First-principles data

At the MACE-MPA-0 (machine-learned potential) level, Se substituting for P (site 5 of 6) in In4Ga3P6As (space group Cm) (1 in 12) shows a substitution energy of -0.2 eV.
According to MACE-MPA-0 (machine-learned potential), the Sb_Ge defect in ordered Ge0.5SiSn0.5C (space group P3m1, #156) (1 in 9) has a substitution energy of 0.6 eV.
According to DFT-LDA, Ag substituting for Mg (16-fold site) in Mg16ScAl12 (space group I-43m) (1 in 16) (remark: doubtful: it includes the strain energy of another functional's geometry) has a substitution energy of -0.1 eV.
According to DFT-LDA, the B_N defect (next to 2 Nb and 4 Ti) in CN3Nb2Ti2 (space group I4/mmm, #139) (1 in 12) has a substitution energy of 2.5 eV.
According to DFT-LDA, In substituting for Si (site 2 of 2) in VSiC2 (space group P3m1) (1 in 8) (remark: doubtful: it includes the strain energy of another functional's geometry) has a substitution energy of 3.1 eV.
At the PBE+D3(BJ) level, the P_S defect (site 3 of 3) in ordered HfS1.5Se0.5 (space group P3m1, #156) (1 in 12) (remark: doubtful) shows a substitution energy of 2.5 eV.
At the DFT (PBEsol) level, the F_O defect (next to 1 Ga and 3 In) in IGZO (InGaZnO4) (space group R3m, #160) (1 in 16) (remark: doubtful: it includes the strain energy of another functional's geometry) shows a substitution energy of -0.1 eV.
According to DFT (PBEsol), the Ni_Fe defect (12-fold site) in diiron arsenide (Fe2As) (space group P4/nmm, #129) (1 in 16) has a substitution energy of -0.2 eV.
At the PET-OMat-S (machine-learned potential) level, the Sb_W defect (site 2 of 2) in ordered Ta0.5Nb0.5WS4 (space group Pmm2, #25) (1 in 4) (remark: doubtful: it includes the strain energy of another functional's geometry) shows a substitution energy of 4.7 eV.
At the DFT (PBEsol) level, the In_Mo defect in MoN2Nb (space group P-3m1, #164) (1 in 8) shows a substitution energy of 2.1 eV.
At the DFT-LDA level, the Bi_Se defect (next to 3 Cd and 1 Zn) in CdSe3Zn2 (space group P3m1, #156) (1 in 12) shows a substitution energy of 2.5 eV.
According to DFT (PBEsol), the Ag_Pt defect in PtTi2V (space group Fm-3m, #225) (1 in 8) has a substitution energy of 2.9 eV.